First-principles data

w-AlN, vacancy–Zr defect pair (V_N–Zr_Al), lowest-energy configuration for each charge state by hybrid DFT (HSE06) (remark: not checked against measurements) => relaxation volume in charge state -1 with the Fermi level at the valence band maximum 7.4 Å^3, relaxation volume of the defect with charge -1, electron chemical potential at the CBM 0.4 Å^3, strain derivative of the defect formation energy, dE_f/dε, for biaxial tension in the (001) plane, q = -1, E_F at the VBM -256 meV/%, strain sensitivity of the defect formation energy under [100] uniaxial tensile stress, signed minimum over orientations (q = -1, Fermi level at VBM) -124 meV/%, upper limit over orientations of the formation energy vs. tensile strain slope, uniaxial stress along [100], charge -1, Fermi energy at the valence band edge -74 meV/%
gaseous NbOBr3, name: tribromooxoniobium by ωB97M-V//ωB97X-D3(BJ) => Nb-centred 4d character of the orbital holding the additional electron in the structurally relaxed anion 69 %, Br-centred 4p character of the orbital holding the additional electron in the structurally relaxed anion 24 %, excess-electron orbital weight outside the occupied free-atom shells (relaxed anion) 6 %, r.m.s. radius of the attached electron's orbital in the geometry-optimised anion 1.7 Å
gaseous CuH(hfac), name: (hexafluoroacetylacetonato)hydridocopper by binary-encounter-Bethe (BEB) theory on Hartree-Fock orbitals with an ωB97M-V threshold (remark: not checked against measurements; Hartree-Fock's electronic state may differ from DFT's) => total cross section for ionization by electron impact at 100 eV 17.2 Å², total cross section for ionization by electron impact at 200 eV 16.0 Å², total cross section for ionization by electron impact at 500 eV 10.8 Å², total cross section for ionization by electron impact at 1000 eV 6.93 Å²
reaction Ti(N(CH3)2)* → Ti* + N(CH3)2* on Al-terminated γ-TiAl(110) by optB88-vdW//rev-vdW-DF2 (remark: this method puts whole depositions too far uphill) => reaction energy with each species adsorbed separately 0.56 eV
glassy InGaZnO4, O atom (bonded to 1 In, 1 Ga and 2 Zn; 3.33 Å from the defect) at an O vacancy holding one H (charge -1; as H on metal; the missing O was bonded to 2 In, 1 Ga and 1 Zn; nearest metals In at 2.1 Å, Ga at 2.1 Å, Zn at 2.2 Å, In at 2.3 Å and Zn at 3.3 Å) by DFT (r2SCAN) (remark: such values missed their lab check; a learned potential made the glass; it may ionize in a larger cell; metals trap two of the electrons, and in HSE06 such forms are almost never as stable as charge +1) => ¹⁷O C_Q 2.27 MHz, EFG asymmetry parameter η 0.76
the reaction Ru(CH2CHCHCH2)(PhEt)(g) + 16 O2(g) → Ru(s) + 12 CO2(g) + 8 H2O(g), PhEt: ethylbenzene by ωB97M(2) with measured sublimation enthalpies (remark: the same calculation in ωB97M-V missed its lab check) => 298 K reaction enthalpy -69.38 eV
native oxide of tungsten, modeled as amorphous WO3 with 4.1 OH per nm², reaction [C2H3O2]* + HfCl4 → Cl* + [C2H3O2]HfCl3 at a full inhibitor layer of acetic acid (bound by AcOH + OH* → C2H3O2* + H2O; 3.4 per nm²), less one molecule per cell,, simulation cell cross-section 1.46 nm² by rev-vdW-DF2//r²SCAN+rVV10 (remark: not checked against measurements; from a constrained structure, not a true saddle; one patch of a glass that a learned potential made) => transition-state level, with the zero of energy at the separated reactants 0.11 eV
free-standing (010) slab of polar orthorhombic (Pca21) HfO2 with 6 cation layers, polar axis [001], NH occupying surface O sites at a coverage of 2 per 26 Å² on each face by HSE06 on r²SCAN+rVV10 geometries (remark: not checked against measurements; sensitive to the arrangement of H) => size of the vacuum-level shift from one face to the other 0.00 eV, ionisation energy minus that of the adsorbate-free film (taken from the bulk valence band edge, mean of both sides) -1.97 eV
α-cristobalite SiO2(101) with 4.9 single silanols per nm², ordered monolayer of the silanetriol C11H27NO3Si (O-H* + R-Si(OH)3 → O-Si(OH)2R* + H2O, R = 11-aminoundecyl) by rev-vdW-DF2 (remark: this kind of calculation missed its lab check; the silanes aren't cross-linked) => packing density with the lower energy per molecule (2.45 vs. 4.9) 2.45 molecules/nm²
a bilayer of α-In2Se3 (fourfold side down) on α-In2Se3 (fourfold side up) in AcBbA AbBcA stacking, under a vertical pressure of 4 GPa, sites lettered from the bottom, anions in capitals by optB86b-vdW (remark: not checked against measurements; a layer's own planes slip at some shifts, so it may keep its form only by symmetry; sensitive to the choice of valence shells) => energy (enthalpy) relative to AcBbA BcCaB stacking 368.28 meV per unit cell, vertical separation between the closest atomic planes of neighboring layers 3.334 Å
unsupported (100) nanosheet comprising 6 cationic layers of m-Hf0.5Zr0.5O2 (P21/c), Hf/Zr on alternate atomic planes, both surfaces substituted, each with 1 × (3 O → 2 N) per 27 Å² cell by r²SCAN+rVV10 (remark: not checked against measurements) => mean bond length of N bound to 4 cations (inside the film) 2.10 Å, mean Bader charge of N bound to 4 cations (inside the film) -1.58 e
Si(110)/SiO2 interface, Si dangling bond (backed by three Si, a centre of the Pb family) near the interface, 0.9 Å into the Si from interface 1, total charge 0, reaction: Si• + HCl → Si-Cl + H by RPBE (remark: one path at one site in one model; the released atom ends up bonded, not free; not checked against measurements) => initial-state energy on the reaction path, measured from the bare neutral dangling bond and isolated HCl 1.65 eV, E_TS − E(DB⁰) − E(HCl, gas) 1.85 eV, final-state energy relative to the isolated neutral dangling bond and gas-phase HCl 0.68 eV, E(separated products) − E(separated reactants) 1.32 eV
bare Mo(110) surface, reaction MoO2Cl2 → MoO2Cl* + Cl* at a full inhibitor layer of butanoic acid (bound by nPrCOOH → C4H7O* + O* + ½ H2; 3.9 per nm²), less one molecule per cell,, simulation cell cross-section 1.54 nm² by rev-vdW-DF2//r²SCAN+rVV10 (remark: not checked against measurements) => ΔE, separated reactants → adsorbed products -2.01 eV
cyclic CCHCHCHCH adsorbed on the Si-terminated TiSi(210) surface (lattice parameters b < c < a) by rev-vdW-DF2 (remark: this method missed its lab check) => formation energy relative to CH4(g) and H2(g) 4.79 eV
clean TiN (100) facet, reaction W(CO)6 → W(CO)5* + CO*, simulation cell cross-section 1.16 nm² by RPBE//r²SCAN+rVV10 (remark: r2SCAN+rVV10 missed its lab check on barriers) => reaction barrier from the adsorbed state 0.47 eV, transition-state level, with the zero of energy at the separated reactants 1.25 eV
clean (110)-oriented NiAl surface, C atom (bonded to 3 H and C; one of 3 alike) of intact adsorbed GaEt3, surface concentration Γ = 1.08 nm⁻² by PBEsol ΔSCF on r²SCAN+rVV10 geometries (remark: its lab check passed, but had no case like this; at best metastable, as a reacted form is lower) => C 1s core-level binding energy relative to E_F (calibrated against one experimental peak) 284.29 eV